* SiH2(NHtBu)2 adsorbed on Si(111), with one Cl on each top Si atom, non-dissociative adsorption, θ = 0.65 nm⁻²: r²SCAN+rVV10 shortest nonbonded distance from adsorbate H to surface Cl 2.84 Å